[PBE] cubic perovskite KO3U: calculated direct band gap = 0.73 eV